Computed values

According to HSE06 on r²SCAN+rVV10 geometries, Mg/Mo co-doped rocksalt GaN with 6.25% Mg and 2.08% Mo on the cation sites (zero stress, one Ga44Mg3MoN48 special quasirandom structure (SQS)) (remark: not checked against measurements) has a highest occupied level relative to that of the wurtzite phase, aligned at the anions of -0.03 eV and a lowest unoccupied level relative to that of the wurtzite phase, aligned at the anions of 0.04 eV. At the HSE06 on r²SCAN+rVV10 geometries level, zb-Zn0.67Mg0.33O:Al with Al on 8.33% of cation sites and compensating cation vacancies on 4.17% (zero stress, one Zn26Mg16Al4O48 special quasirandom structure (SQS)) (remark: not checked against measurements) shows a highest occupied level relative to that of the wurtzite phase, aligned at the anions of -0.15 eV and a lowest unoccupied level relative to that of the wurtzite phase, aligned at the anions of -0.08 eV. At the HSE06 on r²SCAN+rVV10 geometries level, nonpolar layered hexagonal Al0.67Sc0.33N with its layers held flat and hafnium substituting for 2.08% of the cations and carbon for 2.08% of the anions (zero stress, one Al31Sc16HfCN47 special quasirandom structure (SQS)) (remark: not checked against measurements) shows a highest occupied level relative to that of the wurtzite phase, aligned at the anions of 0.87 eV and a lowest unoccupied level relative to that of the wurtzite phase, aligned at the anions of -0.59 eV. At the HSE06 on r²SCAN+rVV10 geometries level, zinc blende AlN co-doped with 12.5% Ga and 12.5% Y on the cation sites (zero stress, one Al36Ga6Y6N48 special quasirandom structure (SQS)) (remark: not checked against measurements) shows a highest occupied level relative to that of the wurtzite phase, aligned at the anions of -0.07 eV and a lowest unoccupied level relative to that of the wurtzite phase, aligned at the anions of -0.37 eV.